Computed values

formula, case, functional, remark, "change in adsorbate binding energy from the clean surface (positive = weakened, negative = strengthened) [eV]"
H2 adsorbed on a (211) iridium surface already carrying 2.2 ethylcyclopentadienyl ligands per square nanometer, A = 1.82 nm², r2SCAN+rVV10//rev-vdW-DF2, the same calculation in rev-vdW-DF2 missed its lab check on clean surfaces; an adsorbed state may be short-lived; it may split as it lands; the clean surface's cell may differ in width, 0.01
SiH3Cl adsorbed on Ni/Si-terminated NiSi(111) precovered with 1.9 dmap per nm², "1.54 nm² cell, dmap: 1-dimethylamino-2-propoxide", optB88-vdW//rev-vdW-DF2, the same calculation in rev-vdW-DF2 missed its lab check on clean surfaces; the layer has a lower arrangement that the search missed; the clean surface's cell may differ in width; it binds differently on the clean surface, -0.29
H2_ad on the Al3Sc(111) facet terminated by both Al and Sc and already bearing I adatoms at an areal density of 6.0 nm⁻², A = 1.16 nm², rev-vdW-DF2, this method missed its lab check on clean surfaces; it binds differently on the clean surface, 0.23
SiHCl3 adsorbed on Co/Si-terminated CoSi(100) precovered with 3.2 Me-amd per nm², "1.56 nm² cell, Me-amd: N,N'-dimethylacetamidinate", rev-vdW-DF2, this method missed its lab check on clean surfaces; a pose with a barely broken bond is lower; an adsorbed state may be short-lived; it may split as it lands; the layer has a lower arrangement that the search missed; the clean surface's cell may differ in width; it binds differently on the clean surface, 0.64